When adsorbed NiCl on Si-terminated NiSi₂(111) carrying 6.1 pre-adsorbed I per nm² (simulation cell of 1.15 nm² in the surface plane) is calculated with rev-vdW-DF2 (remark: an adsorbed state may be short-lived), the smallest bond length between Ni of the adsorbate and Si of the surface is 2.27 Å, the shortest Ni(adsorbate)–Ni(surface) bond length is 2.52 Å, the smallest bond length between Cl of the adsorbate and Si of the surface is 2.15 Å and the Ni–Cl bond length in the adsorbate is 2.45 Å. When Ni(iPr-amd)2 adsorbed on Ni/Si-terminated NiSi(010) (axes b < a < c) (iPr-amd: N,N'-diisopropylacetamidinate) is calculated with rev-vdW-DF2 (remark: the surface itself rearranges), the smallest bond length between Ni of the adsorbate and Si of the surface is 2.22 Å, the smallest bond length between N of the adsorbate and Si of the surface is 1.78 Å, the d_max(C-C) within the adsorbate is 1.54 Å, the Ni–N bond length in the adsorbate is 1.91 Å and the longest C-N bond length in the adsorbate is 1.51 Å. We ran rev-vdW-DF2 on atomic Ni adsorbed on Ni-terminated δ-Ni2Si(100) (axes b < a < c) precovered with 15.3 Si per nm² (simulation cell of 1.05 nm² in the surface plane) and found that its smallest bond length between Ni of the adsorbate and Si of the surface is 2.29 Å and its shortest Ni(adsorbate)–Ni(surface) bond length is 2.55 Å.